crystal, system, method, remark, result
Al(CH3)ClF adsorbed on Al-terminated D023-ZrAl3(110), -, detailed balance with unit sticking on optB88-vdW//rev-vdW-DF2, the same calculation in rev-vdW-DF2 missed its lab check on binding energies, log10 of the rate constant for desorption in s⁻¹ at 200 °C -3.1; log10 of the rate constant for desorption in s⁻¹ at 300 °C 0.4; log10 of the rate constant for desorption in s⁻¹ at 400 °C 2.9
MeCpH adsorbed on Si-terminated ZrSi2(021) (axes c < a < b), MeCpH: 1-methylcyclopentadiene, detailed balance with unit sticking on optB88-vdW//rev-vdW-DF2, the same calculation in rev-vdW-DF2 missed its lab check on binding energies, log10 of the rate constant for desorption in s⁻¹ at 200 °C 3.7; log10 of the rate constant for desorption in s⁻¹ at 300 °C 6.3; log10 of the rate constant for desorption in s⁻¹ at 400 °C 8.1
adsorbed N2 on Ir(100), -, detailed balance with unit sticking on optB88-vdW//rev-vdW-DF2, the same calculation in rev-vdW-DF2 missed its lab check on binding energies, log10 of the rate constant for desorption in s⁻¹ at 200 °C 8.6; log10 of the rate constant for desorption in s⁻¹ at 300 °C 9.7; log10 of the rate constant for desorption in s⁻¹ at 400 °C 10.5
AlH2Cl on Al-terminated NiAl(100), -, detailed balance with unit sticking on r2SCAN+rVV10//rev-vdW-DF2, the same calculation in rev-vdW-DF2 missed its lab check on binding energies, log10 of the rate constant for desorption in s⁻¹ at 200 °C -14.2; log10 of the rate constant for desorption in s⁻¹ at 300 °C -8.8; log10 of the rate constant for desorption in s⁻¹ at 400 °C -5.1
PH3 on Al-terminated Ni2Al3(10-11), -, detailed balance with unit sticking on optB88-vdW//rev-vdW-DF2, the same calculation in rev-vdW-DF2 missed its lab check on binding energies, log10 of the rate constant for desorption in s⁻¹ at 200 °C 8.0; log10 of the rate constant for desorption in s⁻¹ at 300 °C 9.2; log10 of the rate constant for desorption in s⁻¹ at 400 °C 10.0
adsorbed Al(CH3)F2 on Pt(111), -, detailed balance with unit sticking on rev-vdW-DF2, this method missed its lab check on binding energies; a bond is so stretched that an adsorbate may be little more than its pieces, log10 of the rate constant for desorption in s⁻¹ at 200 °C -0.8; log10 of the rate constant for desorption in s⁻¹ at 300 °C 2.2; log10 of the rate constant for desorption in s⁻¹ at 400 °C 4.3
AlH2(acac) adsorbed on Al/Ru-terminated RuAl(110), acac: acetylacetonate, detailed balance with unit sticking on rev-vdW-DF2, this method missed its lab check on binding energies, log10 of the rate constant for desorption in s⁻¹ at 200 °C -21.6; log10 of the rate constant for desorption in s⁻¹ at 300 °C -14.7; log10 of the rate constant for desorption in s⁻¹ at 400 °C -10.0
adsorbed Al(C2H5)Cl2 on θ-CuAl2(101) with mixed Al/Cu termination, -, detailed balance with unit sticking on r2SCAN+rVV10//rev-vdW-DF2, the same calculation in rev-vdW-DF2 missed its lab check on binding energies, log10 of the rate constant for desorption in s⁻¹ at 200 °C -0.3; log10 of the rate constant for desorption in s⁻¹ at 300 °C 2.7; log10 of the rate constant for desorption in s⁻¹ at 400 °C 4.8
adsorbed SiH3Br on Si–Ti-terminated C54-TiSi2(131) (lattice constants ordered a < b < c), -, detailed balance with unit sticking on optB88-vdW//rev-vdW-DF2, "the same calculation in rev-vdW-DF2 missed its lab check on binding energies; some starts fell apart, so it may be short-lived", log10 of the rate constant for desorption in s⁻¹ at 200 °C -0.4; log10 of the rate constant for desorption in s⁻¹ at 300 °C 2.5; log10 of the rate constant for desorption in s⁻¹ at 400 °C 4.5
surface-bound BH2N(C(CH3)(NCH(CH3)2))(CH(CH3)2) on the Cu(111) slab, -, detailed balance with unit sticking on r2SCAN+rVV10//rev-vdW-DF2, "the same calculation in rev-vdW-DF2 missed its lab check on binding energies; a lower, chelated state may have been missed", log10 of the rate constant for desorption in s⁻¹ at 200 °C 2.7
CH2NH on η2-CuAl(001) with mixed Al/Cu termination (cell axes ordered b < c < a), -, detailed balance with unit sticking on RPBE//rev-vdW-DF2, the same calculation in rev-vdW-DF2 missed its lab check on binding energies, log10 of the rate constant for desorption in s⁻¹ at 200 °C 2.6; log10 of the rate constant for desorption in s⁻¹ at 300 °C 5.3; log10 of the rate constant for desorption in s⁻¹ at 400 °C 7.1